{"formula": "HfZrO4", "sg": "Cmmm", "case": "+1% biaxial strain in the (100) plane", "xc": "r²SCAN", "remark": "without LO-TO splitting", "maximum zone-center phonon frequency (no LO-TO splitting) [cm^-1]": 781}
{"formula": "Cd2Hg2ZnTe5", "sg": "R3m", "xc": "evGW@r2SCAN", "calculated E_g^dir [eV]": 0.929}
{"formula": "Al₄MgAgLa", "sg": "#123", "case": "on the lattice of LaAgMgIn4", "xc": "PBEsol", "calculated energy band gap [eV]": 0.0}
{"formula": "KSe", "sg": "Cmce", "xc": "PBEsol", "remark": "without LO-TO splitting", "maximum zone-center phonon frequency (no LO-TO splitting) [cm^-1]": 260}
{"formula": "GeSi3", "sg": "R-3", "case": "+1% biaxial strain in the (0001) plane, other dimensions held", "xc": "MS-B86bl", "electronic DOS in a window of about ±0.2 eV centered on the Fermi energy [states/eV per atom]": 0.071, "E_strain [meV per atom]": 2.210, "mean in-plane normal stress in the tension-positive convention [GPa]": 1.913}
{"formula": "MgCaSi₂N₄", "sg": "#82", "xc": "HLE17", "electron effective mass [m0]": 0.38}
{"formula": "AgYAs", "sg": "#194", "case": "on the lattice of YPdAs", "xc": "PBEsol", "electron-phonon resistivity at 300 K [μΩ·cm]": 52}
{"formula": "Gd₂CN₂O₂", "sg": "#164", "xc": "r²SCAN", "maximum local spin moment [Bohr magnetons]": 6.753}
{"formula": "pseudocubic In₂CdSe₄", "xc": "AM05", "remark": "doubtful", "mean clamped-ion dielectric constant": 7.540, "n_∞ (orientational average)": 2.746}
{"formula": "YFe2SiP", "sg": "I4mm", "xc": "TM", "calculated energy band gap [eV]": 0.0}
{"formula": "Ag₂B₂TeS₂Se", "sg": "#5", "case": "+3.6% biaxial strain in the (001) plane, other dimensions held", "xc": "PBEsol", "static relative permittivity": 14}
{"formula": "YTeH", "sg": "P-6m2", "case": "-2.4% uniaxial strain along [0001]", "xc": "r²SCAN", "V/N [Å³/atom]": 19}
{"formula": "NiYO₃", "sg": "#167", "case": "on the lattice of LaNiO3", "measured": "unstrained NiYO3 (phase not stated): ordered moment 1.4 μB (for Ni, Ni2+ site, expanded octahedra, neutron diffraction)", "xc": "PBEsol+U", "electronic DOS in a window of about ±0.2 eV centered on the Fermi energy [states/eV per atom]": 0.136, "DOS spin polarization near E_F [%]": 100, "maximum local spin moment [Bohr magnetons]": 1.208}
{"formula": "PdAgZn", "sg": "I4mm", "xc": "r²SCAN", "lowest zone-centre optic mode frequency (negative when imaginary) [cm^-1]": 108.0}
{"formula": "ordered Sn₀.₃₇₅Ge₀.₃₇₅Si₀.₂₅", "sg": "#25", "xc": "PBEsol", "elastic-constant Debye temperature T_D [K]": 288.0}
{"formula": "ordered GaAs₀.₇₅Sb₀.₂₅", "sg": "#38", "xc": "rSCAN", "remark": "doubtful: it includes the strain energy of another functional's geometry", "E_f [eV/atom]": -0.4}